Computed values

## Rb2SiBr6 (No. 225)
r²SCAN+SOC results
ΔSO: 0.31 eV
spin splitting ΔEVB: 0.00 meV
coefficient α of the SOC-induced valence-band spin splitting: 0.00 eV Å
SOC-induced conduction-band spin splitting: 0.00 meV
spin-splitting parameter α of the conduction band: 0.00 eV Å

## ordered BaSe0.5S0.5 (No. 160)
r²SCAN+SOC results
ΔSO: 0.31 eV
spin splitting ΔEVB: 9 meV
coefficient α of the SOC-induced valence-band spin splitting: 0.16 eV Å
SOC-induced conduction-band spin splitting: 0.00 meV

## ZnIn2Se2S2 (No. 5)
r²SCAN+SOC results
ΔSO: 0.23 eV
spin splitting ΔEVB: 0.00 meV
coefficient α of the SOC-induced valence-band spin splitting: 0.09 eV Å
SOC-induced conduction-band spin splitting: 0.00 meV
spin-splitting parameter α of the conduction band: 0.11 eV Å

## TaFeRuGa (No. 216)
r²SCAN+SOC results
ΔSO: 0.068 eV
spin splitting ΔEVB: 0.00 meV
SOC-induced conduction-band spin splitting: 0.00 meV

## PtGa8O8 (No. 225)
r²SCAN+SOC results
ΔSO: 0.46 eV
spin splitting ΔEVB: 0.00 meV
coefficient α of the SOC-induced valence-band spin splitting: 0.00 eV Å
SOC-induced conduction-band spin splitting: 0.00 meV
spin-splitting parameter α of the conduction band: 0.00 eV Å

## LiCa2LaSe4 (No. 10)
r²SCAN+SOC results
ΔSO: 0.37 eV
spin splitting ΔEVB: 0.00 meV
coefficient α of the SOC-induced valence-band spin splitting: 0.00 eV Å
SOC-induced conduction-band spin splitting: 0.00 meV
spin-splitting parameter α of the conduction band: 0.00 eV Å

## Mg2ZnSeS2 (No. 36)
r²SCAN+SOC results
ΔSO: 0.20 eV
spin splitting ΔEVB: 0.00 meV
SOC-induced conduction-band spin splitting: 0.00 meV

## CuInSnSe4 (No. 82)
r²SCAN+SOC results
ΔSO: 0.18 eV
spin splitting ΔEVB: 0.00 meV
coefficient α of the SOC-induced valence-band spin splitting: 0.07 eV Å
SOC-induced conduction-band spin splitting: 0.00 meV
spin-splitting parameter α of the conduction band: 0.17 eV Å

## Fr2RbNbTe4 (I-42m)
r²SCAN+SOC results
ΔSO: 0.38 eV
spin splitting ΔEVB: 1 meV
coefficient α of the SOC-induced valence-band spin splitting: 0.06 eV Å
SOC-induced conduction-band spin splitting: 0.00 meV

## ordered Sr0.5Ca0.5Se (No. 166)
r²SCAN+SOC results
ΔSO: 0.40 eV
spin splitting ΔEVB: 0.00 meV
coefficient α of the SOC-induced valence-band spin splitting: 0.00 eV Å
SOC-induced conduction-band spin splitting: 0.00 meV
spin-splitting parameter α of the conduction band: 0.00 eV Å

## CdSiAsP (No. 24)
r²SCAN+SOC results
ΔSO: 0.19 eV
spin splitting ΔEVB: 9 meV
coefficient α of the SOC-induced valence-band spin splitting: 0.27 eV Å
SOC-induced conduction-band spin splitting: 0.00 meV
spin-splitting parameter α of the conduction band: 0.09 eV Å

## Na2LiBr3 (Immm)
r²SCAN+SOC results
ΔSO: 0.50 eV
spin splitting ΔEVB: 0.00 meV
coefficient α of the SOC-induced valence-band spin splitting: 0.00 eV Å
SOC-induced conduction-band spin splitting: 0.00 meV
spin-splitting parameter α of the conduction band: 0.00 eV Å

## Mg3NF3 (No. 221)
r²SCAN+SOC results
ΔSO: 0.012 eV
spin splitting ΔEVB: 0.00 meV
coefficient α of the SOC-induced valence-band spin splitting: 0.00 eV Å
SOC-induced conduction-band spin splitting: 0.00 meV
spin-splitting parameter α of the conduction band: 0.00 eV Å

## CuAlGeSe4 (No. 82)
r²SCAN+SOC results
ΔSO: 0.17 eV
spin splitting ΔEVB: 0.00 meV
coefficient α of the SOC-induced valence-band spin splitting: 0.16 eV Å
SOC-induced conduction-band spin splitting: 0.00 meV
spin-splitting parameter α of the conduction band: 0.21 eV Å

## K4Na2Pd(HIO6)2·8H2O (P-1)
r²SCAN+SOC results
ΔSO: 0.31 eV
spin splitting ΔEVB: 0.00 meV
coefficient α of the SOC-induced valence-band spin splitting: 0.00 eV Å
SOC-induced conduction-band spin splitting: 0.00 meV
spin-splitting parameter α of the conduction band: 0.00 eV Å

## ordered Hg0.25Cd0.75Te (No. 121)
r²SCAN+SOC results
ΔSO: 0.81 eV
spin splitting ΔEVB: 0.00 meV
SOC-induced conduction-band spin splitting: 0.00 meV